detailed balance with unit sticking on rev-vdW-DF2 run on CH₃CH₂CH₃* on Al/Cu-terminated η2-CuAl(001), Miller indices in the b < c < a setting (remark: this method missed its lab check on binding energies) finished: base-10 logarithm of the desorption rate constant in s⁻¹ at 200 °C = 12.1, base-10 logarithm of the desorption rate constant in s⁻¹ at 300 °C = 12.5, base-10 logarithm of the desorption rate constant in s⁻¹ at 400 °C = 12.7
r2SCAN+rVV10 run on a free-standing (100) film of 6 cation layers cut from antipolar orthorhombic (Pbca) ZrO2, indexed on a 10.1 × 5.3 × 5.1 Å cell, at +1.5% biaxial strain, bare (remark: not checked against measurements; it may have no barrier to the lower form; only metastable) finished: E_surf (mean of both faces, relative to the equally strained crystal) = 2.0 J/m^2, energy with respect to strain-free monoclinic bulk (P21/c) = 619.6 meV per cation, excess energy over the most stable geometry identified for the same slab = 35 meV per cation, magnitude of the vacuum potential step across the slab = 0.00 eV
HSE run on hexagonal La2O3 (P-3m1), Zr on La's site next to a vacancy of O, charge -2, spin 3/2, on the O site with 4 La at a mean 2.39 Å, about C3v symmetry, nucleus: O with 4 La at 2.34 to 2.49 Å, 5.9 Å from the atom with the most spin finished: oxygen-17 hyperfine interaction tensor eigenvalue closest to zero = -2.00 MHz, ¹⁷O principal hyperfine coupling constant (middle by magnitude) = -2.00 MHz, ¹⁷O HFC principal value Aii (greatest in magnitude) = -2.69 MHz, core-polarisation term of the isotropic ¹⁷O HFCC = 0.13 MHz
r2SCAN on HSE06 geometries run on corundum (alumina), Hf–Ca defect pair (Hf_Al–Ca_Al), charge +1, spin 1/2, about C1 symmetry, nucleus: O with 4 Al at 1.84 to 1.98 Å, 2.79 Å from the atom with the most spin (remark: in a test radical the isotropic part was over 25% off the all-electron value) finished: isotropic ¹⁷O HFCC = -4.88 MHz, uniaxial hyperfine constant b of the oxygen-17 nucleus (A∥ = a + 2b) = -5.44 MHz
HSE06-D3(BJ)//r2SCAN+rVV10 run on InF3(01-12), reaction In* + en(g) → In(en)* (en = ethylenediamine) at a top In atom (originally bonded to 6 F), 1.17 nm² cell (remark: not checked against measurements) finished: reaction energy of the ligand's uptake = -2.46 eV
HSE06 on r2SCAN+rVV10 geometries run on (Sc + Cl)-doped rutile TiO₂ (16-f.u. cell, 1 Ti replaced with Sc, 1 O replaced with Cl), lowest arrangement found, stress-free, space group Cm (remark: not checked against measurements; the rutile cell can't hold a distortion that may lower it) finished: theoretical E_gap = 3.5 eV
HSE run on N-decorated O vacancy near the interface of amorphous Al₂O₃ on amorphous InGaZnO₄, 6.4 Å into the amorphous InGaZnO4 from interface 1 (remark: one site in one model; shallow levels aren't counted; the passivant doesn't stay bonded at the defect; the defect moves or rebonds away from this site; includes a wider rearrangement of the stack; a more oxidized form may be more stable; its depth differs with its charge) finished: stable defect charge at EF − EV = 0, with EV that of a-InGaZnO₄ = 5 e
PBE0-D3(BJ)/SMD//B3LYP-D4 run on cleavage of the Sn–O bond by H₂O₂ (O–O bond retained) in water for the Sn(OH)F₂-OSn(OH)₃ cluster model of SnO₂, 3 further explicit waters, etchant at 1 mol/L, a path on which the metal first binds the new group (remark: this method missed its lab check; includes the metal's uptake of water; the metal may hold too few waters; forms with a further bridge, which can be much lower, were left out) finished: Gibbs free energy of the reactant complex relative to the separated reactants at 25 °C = -107.3 kJ mol⁻¹, ΔG‡(TS1) vs. separated reactants (Sn–O formation, 25 °C) = -76.9 kJ mol⁻¹, Gibbs free energy of the intermediate (bond intact, new non-water ligand on the metal) relative to the separated reactants at 25 °C = -114.5 kJ mol⁻¹, relative free energy of the product complex (PC) at 25 °C, with the sum of the isolated reactants set to zero = -86.6 kJ mol⁻¹
TASK run on V_O complex with 2 N replacing 2 neighboring O, near the a-La₂O₃/a-SiO₂ interface, 0.5 Å into the amorphous La2O3 from interface 1 (remark: one site in one model; a metastable level in HSE06; involves a charge at which the stack's own anions bond to each other; the same calculation in HSE06 missed its lab check) finished: +2/+1 CTL referenced to the VBM of amorphous La₂O₃ = 0.93 eV
r2SCAN ΔSCF on r2SCAN+rVV10 geometries run on Ru(0001), with a full layer of H in fcc hollows, C atom (in C16H40N4Ta, which has no bond to the surface; bonded to 2 H, N and C; one of 6 alike) of reacted Ta(NtBu)(NEt2)3 (turned into C16H40N4Ta (with H from the slab, with no bond to the surface)), coverage 0.63 per nm² (remark: its lab check passed, but had no case like this; other products may be lower; the hole is probably overscreened in this small cell; a charge-transfer final state, so the main line may lie higher) finished: EB(C 1s) (EF = 0, calibrated to one experimental line) = 287.04 eV
r2SCAN molecular dynamics run on two-dimensional WSe₂ monolayer, one impact of a neutral 15 eV Ar atom, incident along the normal, aimed at a point 0.1 Å from the highest atom, which is Se, on a line that passes 0.10 Å from Se at the top and 1.81 Å from W 1.7 Å below the top, slab at 0 K, depths below the host's highest atom, negative above it (remark: one trajectory, not a mean) finished: E_kin of the projectile at 68.4 fs = 2.53 eV, E_kin of the projectile at 86.9 fs = 2.56 eV, E_kin of the projectile at 105.4 fs = 2.56 eV
r2SCAN+rVV10//rev-vdW-DF2 run on Ni(EtCp)2 adsorbed on Ni/Si-terminated NiSi(111) precovered with 2.6 H per nm², 1.54 nm² cell (remark: the same calculation in rev-vdW-DF2 missed its lab check on clean surfaces) finished: adsorption energy E_ads (negative = bound) = -1.62 eV, adsorption energy penalty vs. the clean surface (positive = weaker binding) = 0.41 eV
r²SCAN run on amorphous In-Ga-Zn oxide (In:Ga:Zn = 1:4:1), In atom (bonded to 6 O; 3.95 Å from the defect) at an O vacancy (charge +2; the missing O was bonded to 1 In and 2 Ga; nearest metals Ga at 2.1 Å, In at 2.1 Å, Ga at 2.6 Å, Ga at 3.0 Å and In at 3.5 Å) (remark: such values missed their lab check, which had only other elements; a learned potential made the glass) finished: C_Q(¹¹⁵In) = -130 MHz, electric-field-gradient (EFG) asymmetry η = 0.51
ωB97X-D3(BJ) run on transition state of the gas-phase silylation W((CH3)3CN)2(N(CH3)2)2 + SiH4 → W((CH3)3CN)2(N(CH3)2)(SiH3) + HN(CH3)2, singlet path finished: H···N separation in the nascent bond = 1.19 angstrom, MBO of the forming H–N bond = 0.51
r2SCAN+rVV10 on rescaled r2SCAN geometries run on TiAlN₂ (No. 141), interstitial Br, most stable site, Br taken from Br2 gas (remark: not checked against measurements; the small cell strains the interstitial, raising its energy) finished: dissolution energy neglecting zero-point vibrations = 9.89 eV, solution energy including r2SCAN zero-point energy = 9.93 eV
HSE run on diamond cubic silicon, O–Te defect pair (Oᵢ–Te_Si), charge +1, spin 1/2, about Cs symmetry, nucleus: Si with 4 Si at 2.35 to 2.36 Å, 3.63 Å from the atom with the most spin, mean of 2 alike (remark: probably depends on the cell's size; rough, as it's sensitive to the k-mesh; the isotropic part lacks core polarization) finished: ²⁹Si A-tensor principal component of least magnitude = -14.5 MHz, intermediate-magnitude principal value of the ²⁹Si hyperfine tensor = -15.5 MHz, ²⁹Si HF tensor principal value Aii (largest in magnitude) = -16.8 MHz